{"formula": "rhombohedral Li2NbBiO6", "sg": "R3", "xc": "PBE", "bulk modulus [GPa]": 63}
{"formula": "TiWO5", "sg": "Amm2", "xc": "LAK", "remark": "doubtful: it includes the strain energy of another functional's geometry", "energy of formation [eV per atom]": -2.72}
{"formula": "Bi2Te2Se", "case": "sheet, -0.75% biaxial strain in its plane", "xc": "PBE+D3", "electron affinity [eV]": 4.33}
{"formula": "hexagonal ScTaFe4", "sg": "P-6m2", "case": "spin polarisation off", "xc": "PBEsol", "computed band gap [eV]": 0.00}
{"formula": "ZnO", "expt.": "band gap = 3.44 eV (wurtzite, direct, low temperature)", "xc": "GW (G₀W₀@LDA)", "computed band gap [eV]": 2.20}
{"formula": "WC-type TaC", "case": "P = 3 GPa", "xc": "r²SCAN", "density of states within about 0.2 eV of the Fermi level [states/eV per atom]": 0.764, "mean Fermi velocity [10⁵ m/s]": 3.898}
{"formula": "SrCaF4", "sg": "P4/mmm", "xc": "HSE06@PBE", "computed band gap [eV]": 8.88}
{"formula": "BiSbS3", "case": "sheet", "xc": "HSE06@PBE", "computed smallest direct gap [eV]": 2.287}
{"formula": "hexagonal CuNi3In2", "sg": "P-6m2", "case": "(0001) biaxial strain, ε = +1%", "xc": "SCAN", "density of states within about 0.2 eV of the Fermi level [states/eV per atom]": 0.451}
{"formula": "monoclinic AsCl5", "sg": "P21/c", "xc": "optB88-vdW", "mean electron mass [electron masses]": 1.23}
{"formula": "hexagonal Co3Ir", "sg": "P-6m2", "xc": "PBEsol", "energy of formation [eV per atom]": 0.07}
{"formula": "cubic Pt3Fe", "sg": "Pm-3m", "case": "at the lattice parameters of Ni3Fe", "xc": "EAM (force field)", "lowest optical phonon at the zone centre (negative if imaginary) [cm⁻¹]": 132.0}
{"formula": "trigonal HfZrTiN3", "sg": "P3m1", "case": "[11-20] axis strained uniaxially by +2.4%", "xc": "PBEsol", "mean transverse strain [%]": -0.616}
{"formula": "rhombohedral TlSbO3", "sg": "R-3", "case": "at the lattice parameters of BiSbO3", "xc": "MS2", "hole mass (harmonic mean over directions) [m_e]": 0.783}
{"formula": "cubic K2AgFeF6", "sg": "Fm-3m", "case": "[111] axis strained uniaxially by -2%", "xc": "PBE", "remark": "not the ground state", "largest spin moment on one atom [μB]": 4.093, "energy relative to the unstrained cell [meV/atom]": 0.859, "uniaxial stress, positive in tension [GPa]": -0.542}
{"formula": "PbSrTiSnO6", "sg": "P4/mmm", "xc": "vdW-DF-C09", "energy of formation [eV per atom]": -2.53}
{"formula": "cubic CrH2", "sg": "Fm-3m", "case": "at the lattice parameters of VH2", "xc": "r²SCAN", "density of states within about 0.2 eV of the Fermi level [states/eV per atom]": 0.243, "mean Fermi velocity [10⁵ m/s]": 5.288, "spin polarisation near the Fermi level [%]": 24.51, "largest spin moment on one atom [μB]": 2.463}
{"formula": "ordered In0.75Ga0.25Se0.75S0.25", "case": "ultrathin sheet", "xc": "HSE06@PBE", "computed smallest direct gap [eV]": 2.299}
{"formula": "hexagonal ordered W0.5Mo0.5S2", "sg": "P-6m2", "xc": "r²SCAN", "mean electron mass [electron masses]": 0.55}
{"formula": "tetragonal HfNbNi2", "sg": "P4/mmm", "case": "P = 6 GPa", "xc": "PET-OMat-S (machine-learned potential)", "volume [Å³ per atom]": 14.8}
{"formula": "Ta6Mo", "sg": "C2/m", "xc": "PBEsol", "lattice constant a [Å]": 10.31, "lattice constant b [Å]": 3.242, "lattice constant c [Å]": 7.313, "density [g/cm³]": 16.23, "mean distance to the nearest neighbour [Å]": 2.771, "β of the conventional cell [°]": 98.35}
{"formula": "trigonal ordered Sc0.5Al0.5N", "sg": "P3m1", "case": "at the lattice parameters of InAlN2", "xc": "GW (G₀W₀@PBE)", "computed band gap [eV]": 4.34}
{"formula": "rhombohedral Hf2Nb3N5", "sg": "R-3m", "xc": "PET-OMat-S (machine-learned potential)", "lowest optical phonon at the zone centre (negative if imaginary) [cm⁻¹]": 74.01}
{"formula": "orthorhombic Co4NiSi10", "sg": "Immm", "case": "(001) biaxial strain, ε_∥ = +1.6%, ε_⊥ = 0", "xc": "r²SCAN", "density of states within about 0.4 eV of the Fermi level [states/eV per atom]": 0.284, "energy relative to the unstrained cell [meV/atom]": 8.440, "mean in-plane stress, positive in tension [GPa]": 6.574}
{"formula": "ScGa2AlO6", "sg": "Cm", "xc": "PBE", "remark": "doubtful", "hole mass (harmonic mean over directions) [m_e]": 4.767}
{"formula": "rhombohedral ScInGa2O6", "sg": "R3", "xc": "HSEsol", "computed band gap [eV]": 4.41}
{"formula": "trigonal Zn2Sc2S5", "sg": "P-3m1", "xc": "vdW-DF-C09", "mean electron mass [electron masses]": 0.39}
{"formula": "tetragonal Ba2MnReSb4", "sg": "I-4m2", "case": "[110] axis strained uniaxially by -0.75%", "xc": "PBE", "net moment [μB per atom]": 0.33}
{"formula": "monoclinic ordered Sn0.5Si1.5GeC", "sg": "Pm", "case": "P = 20 GPa", "xc": "r²SCAN", "longest distance from C to its first shell of neighbours [Å]": 1.901, "change in volume [%]": -12.88}
{"formula": "trigonal CsTlSnF6", "sg": "P3m1", "xc": "SevenNet-l3i5 (machine-learned potential)", "remark": "without LO-TO splitting", "top optical phonon [cm⁻¹]": 513}
{"formula": "tetragonal Y6PbSn", "sg": "P4/mmm", "xc": "PBEsol", "remark": "doubtful: it includes the strain energy of another functional's geometry", "energy of formation [eV per atom]": -0.39}
{"formula": "NbSi2C3", "sg": "P3m1", "case": "-3.6% biaxial strain in the (11-20) plane", "xc": "r²SCAN", "volume [Å³ per atom]": 11.1}